B3LYP-D4/C-PCM gives the fourth intermediate in the aqueous cleavage of the Si-N bond of Si(NH2)F2-N(SiH3)2 (a cluster model of silicon nitride) by H2F3⁻ (3 further explicit waters, etchant at 1 mol/L, associative path; at this point: adduct) a Si(central)–N(leaving) bond length of 1.992 Å.

B3LYP-D4/C-PCM gives the first intermediate in the aqueous cleavage of the Si-N bond of Si(CH3)(NH2)2-NHSiH3 (a cluster model of SiCN) by HO2⁻ (keeping its O-O bond) (3 further explicit waters, etchant at 1 mol/L, associative path; at this point: adduct) a Si(central)–N(leaving) bond length of 1.759 Å, a length of the new Si-O bond of 2.017 Å and an angle between the newly formed bond and the leaving-group bond of 86 degrees.

B3LYP-D4/C-PCM gives TS3 of the aqueous Si(NH$_2$)(OH)$_2$-NHSiH$_3$ + H$_2$PO$_4$⁻ reaction (Si–N cleavage, cluster model of SiN_x) (3 further explicit waters, etchant at 1 mol/L, associative path; at this point: Si-N breaks) a Si(central)–N(leaving) bond length of 2.567 Å and a magnitude of the imaginary frequency ν‡ of 137 1/cm.

B3LYP-D4/C-PCM predicts that Int-1 in the proton-assisted (H$_3$O⁺) aqueous hydrolysis of the Si-N bond in the silicon nitride model SiF$_3$-N(SiH$_3$)$_2$ (2 further explicit waters, etchant at 1 mol/L, associative path; at this point: adduct) has a Si(central)–N(leaving) bond length of 1.708 Å, a length of the new Si-O bond of 1.961 Å and an angle between the newly formed bond and the leaving-group bond of 89 degrees.

B3LYP-D4/C-PCM predicts that the third transition state in the aqueous cleavage of the Si-N bond of SiF3-N(CH3)SiH3 (a cluster model of SiCN) by HF2⁻ (3 further explicit waters, etchant at 1 mol/L, associative path; at this point: Si-O forms) has a Si(central)–N(leaving) bond length of 1.932 Å, a magnitude of the imaginary frequency ν‡ of 84 1/cm, a length of the partially formed Si-O bond of 3.105 Å and an attack angle relative to the bond to the leaving group of 85 degrees.